Simulation summary

crystal	symmetry	system	method	remark	result
Si–O bond cleavage of Si(CH2Cl)(CH3)2–OSiH3 by HF in aqueous solution (cluster model of a silylated oxide or low-k dielectric film)	-	associative pathway, 3 additional explicit waters, etchant concentration 1 mol/L	LC-ωPBE-D3(BJ)/SMD//B3LYP-D4	this method missed its lab check	free energy of the pre-reaction complex with respect to the isolated reactants at 25 °C 30.3 kJ mol⁻¹; G_rel of the intermediate (adduct, 25 °C, separated reactants as reference) 104.6 kJ mol⁻¹; Gibbs free energy of the product complex relative to the separated reactants at 25 °C 26.2 kJ mol⁻¹
reaction Co(tmeda)Cl2* → Co(CH3N(CH2)CH2CH2N(CH3)CH3)Cl2* + H* on Si-terminated CoSi2(111) precovered with 5.4 CH3 per nm²	-	1.49 nm² cell, tmeda: tetramethylethylenediamine	harmonic transition-state theory on rev-vdW-DF2	this method missed its lab check on clean surfaces' barriers; the surface itself rearranges; any barrier to entering the layer is left out; may be too fast, as any rise to the separated fragments isn't counted	base-10 logarithm of the reaction probability per incident gas molecule at 300 °C, if not blocked by the layer -0.1
monoclinic HfO2	P2_1/c, No. 14	fluorine–lanthanum complex (F_O–La_Hf), charge -1, spin 1/2, on the O site with 3 Hf at a mean 2.08 Å, about C1 symmetry, nucleus: Hf with 7 O at 2.07 to 2.25 Å, 3.17 Å from the atom with the most spin	DD-PBE0 on HSE06 geometries	hardly checked against measurements for such a metal; this charge is never the stable one; the orbital term is left out, and may be large; the isotropic part lacks core polarization	isotropic hyperfine coupling constant of ¹⁷⁷Hf -18.3 MHz; axial part (A∥ − A_iso)/2 of the ¹⁷⁷Hf hyperfine tensor 6.54 MHz
the gas-phase abstraction Cu(Me-amd) + NH2 → Cu(CH3NC(CH3)NCH2) + NH3	-	Me-amd: N,N'-dimethylacetamidinate	r²SCAN-D4//ωB97X-D3(BJ)	the same calculation in ωB97M-V missed its lab check on transition metals' reaction enthalpies	ΔHr(T = 298 K) -140.9 kJ mol⁻¹